We ran PBE+U on Ca3Cr2O7 [Cmc21] and found that its magnetization M is 0.0 μB/atom.
We ran PBEsol on TiTaNbC3 [P-3m1] (at a pressure of 4 GPa) and found that its volume change is -1.261 %.
We ran r²SCAN on TiTaGe2Si2 [F222] (strained +4.5% in shear between [010] and [001]) and found that its mean nearest-neighbour (NN) spacing is 2.559 angstrom, its min. Ge–1NN distance is 2.538 angstrom and its longest Ge bond length in the first coordination shell is 2.877 angstrom.
We ran r²SCAN on monoclinic BaBiO3 [C2/m] and found that its min. O–1NN distance is 2.132 angstrom and its longest O bond length in the first coordination shell is 2.305 angstrom.
We ran PBEsol on Ti3Co3Ge2Si [P-62m] (biaxially strained by -1.5% in the (0001) plane) and found that its relative change in the (0001) interplanar spacing is 1.546 %.
We ran GFN1-xTB (tight binding) on ordered Sn0.375Si0.125Ge0.5 [P3m1] (under biaxial strain of -3.6% in the (11-20) plane, other dimensions fixed) and found that its strain energy is 33.45 meV atom⁻¹ and its mean in-plane stress σ∥ (positive = tensile) is -5.123 GPa.
We ran revTPSS on Cs2PbSnBr6 [Fm-3m] (+0.8% uniaxial strain along [001]) and found that its direction-averaged hole mass mh (harmonic mean) is 0.115 m_0.
We ran non-SCC DFTB (tight binding) on SiO2 [P2_12_12_1] (biaxially strained by +1.5% in the (100) plane) and found that its strain energy is 1.332 meV atom⁻¹ and its mean in-plane stress σ∥ (positive = tensile) is 1.053 GPa.